Within r²SCAN, a missing O atom near the SiO$_{2}$-on-Si$_{3}$N$_{4}$ interface (site in the amorphous SiO$_{2}$ film, 0.4 Å off interface 1, CN = 2 (Si)) (remark: one site in one model; the carrier is trapped on other atoms nearby; the same calculation in HSE06 missed its lab check) is found to have a transition level above valence band of amorphous Si3N4 (0/-1) of 2.48 eV and a transition level above valence band of amorphous Si3N4 (-1/-2) of 3.18 eV.